CdP2(100) (Pna2_1) on a La2Zr2O7(110) (Fd-3m) substrate by r2SCAN+rVV10 -> interfacial work of separation 0.58 J/m², shortest distance across the interface 2.20 Å, dipole potential step across the interface 0.82 eV
HfSe3(001) (P2_1/m) on a Lu2O3(110) (Ia-3) substrate by r2SCAN+rVV10 -> interfacial work of separation 0.56 J/m², shortest distance across the interface 2.96 Å, dipole potential step across the interface 0.16 eV
Zn(0001) on NbB(010) (CrB structure) by r2SCAN+rVV10 -> interfacial work of separation 3.18 J/m², adhesion energy W_ad (capped at twice the metal's surface energy) 1.15 J/m², contact angle 0 degrees, equilibrium interface separation d_eq 2.12 Å
Ag(111) on ScB2(10−11) (aluminium diboride structure) by r2SCAN+rVV10 -> interfacial work of separation 2.05 J/m², adhesion energy W_ad (capped at twice the metal's surface energy) 2.05 J/m², contact angle 49 degrees, equilibrium interface separation d_eq 2.24 Å
Pm-3m SrHg(100) on Fm-3m HfN(100) by r2SCAN+rVV10 -> interfacial work of separation 1.42 J/m², shortest distance across the interface 2.81 Å, contact potential difference V_CPD 1.75 eV
P42/m La2Pd2O5(100) on P63/mmc WSe2(0001) by r2SCAN+rVV10 -> interfacial work of separation 0.40 J/m², shortest distance across the interface 2.98 Å, dipole potential step across the interface -0.12 eV
KInTe2(211) (I4/mcm) on a GdInO3(10-10) (P6_3cm) substrate by r2SCAN+rVV10 -> interfacial work of separation 0.68 J/m², shortest distance across the interface 2.13 Å, dipole potential step across the interface 0.33 eV
Mo(110) on YPO4(100) (zircon structure) by r2SCAN+rVV10 (remark: this method failed a lab check: a work of adhesion's change between two substrates) -> interfacial work of separation 1.03 J/m², adhesion energy W_ad (capped at twice the metal's surface energy) 1.03 J/m², contact angle 134 degrees
TiN(100) (Fm-3m) on a FeAs2(101) (Pnnm) substrate by r2SCAN+rVV10 (remark: this method failed a lab check: work of separation) -> interfacial work of separation 1.66 J/m²
YPtSb(110) (F-43m) on a GeSe(100) (Pnma) substrate by r2SCAN+rVV10 -> interfacial work of separation 0.96 J/m², shortest distance across the interface 2.46 Å, dipole potential step across the interface -0.37 eV
SrPd2(110) (Fd-3m) on a Sr2Ta2O7(010) (Cmcm) substrate by r2SCAN+rVV10 (remark: this method failed a lab check: work of separation) -> interfacial work of separation 1.19 J/m²
CuAu(101)/NiGe(210) (MnP type) stack by r2SCAN+rVV10 -> interfacial work of separation 2.40 J/m², adhesion energy W_ad (capped at twice the metal's surface energy) 2.40 J/m², contact angle 45 degrees, equilibrium interface separation d_eq 1.62 Å
TbMg(110) (Pm-3m) on a MgF2(110) (P4_2/mnm) substrate by r2SCAN+rVV10 (remark: this method failed a lab check: work of separation) -> interfacial work of separation 0.81 J/m²
Cu(100) (Fm-3m) on a Nb3Ge(100) (Pm-3n) substrate by r2SCAN+rVV10 -> interfacial work of separation 3.59 J/m², shortest distance across the interface 2.51 Å, contact potential difference V_CPD 0.56 eV
HfW2(110) (Fd-3m) on a CuInS2(110) (I-42d) substrate by r2SCAN+rVV10 (remark: this method failed a lab check: work of separation) -> interfacial work of separation 3.28 J/m²
Fm-3m LaS(100) on Pnma Ru4Si3(001) by r2SCAN+rVV10 -> interfacial work of separation 2.46 J/m², shortest distance across the interface 2.44 Å, contact potential difference V_CPD -2.61 eV
HfTe5(010) (Cmcm) on a Bi(0001) (R-3m) substrate by r2SCAN+rVV10 -> interfacial work of separation 0.26 J/m², shortest distance across the interface 3.60 Å, contact potential difference V_CPD 0.28 eV
CaCN2(01-12) (R-3m) on a CaTiO3(010) (Pnma) substrate by r2SCAN+rVV10 -> interfacial work of separation 1.16 J/m², shortest distance across the interface 2.21 Å, dipole potential step across the interface -1.10 eV
HfSiO4(101) (I4_1/amd) on a HfS2(0001) (P-3m1) substrate by r2SCAN+rVV10 -> interfacial work of separation 0.50 J/m², shortest distance across the interface 2.78 Å, dipole potential step across the interface 0.73 eV
F-43m NbRuSb(110) on F-43m GaN(110) by r2SCAN+rVV10 -> interfacial work of separation 2.22 J/m², shortest distance across the interface 2.15 Å, dipole potential step across the interface -0.43 eV
R-3m KNdS2(10-14) on P-3m1 CaMg2As2(10-11) by r2SCAN+rVV10 -> interfacial work of separation 0.81 J/m², shortest distance across the interface 2.47 Å, dipole potential step across the interface -0.53 eV
HfH2(101) (I4/mmm) on a Ba2ZrO4(001) (I4/mmm) substrate by r2SCAN+rVV10 (remark: this method failed a lab check: work of separation) -> interfacial work of separation 0.94 J/m²
W(110)/Y2SiO5(001) (X2 oxyorthosilicate type) stack by r2SCAN+rVV10 (remark: this method failed a lab check: a work of adhesion's change between two substrates) -> interfacial work of separation 1.46 J/m², adhesion energy W_ad (capped at twice the metal's surface energy) 1.46 J/m², contact angle 129 degrees
LaRu2(100) (Fd-3m) on a SrTe(100) (Fm-3m) substrate by r2SCAN+rVV10 (remark: this method failed a lab check: work of separation) -> interfacial work of separation 1.08 J/m²